First-principles data

DFT (r2SCAN) predicts that a neutral Ca vacancy in Sr3CaIrO6 in R-3c (Ca-rich) has a formation energy without structural relaxation of 6.63 eV and a change in total magnetic moment of 2 Bohr magnetons.

DFT (r2SCAN) predicts that a neutral Al vacancy defect in ordered Ti2Ga2.5Al0.5 in P4/m (Al-rich conditions) has a formation energy without structural relaxation of 2.54 eV and a change in total magnetic moment of 0.0 Bohr magnetons.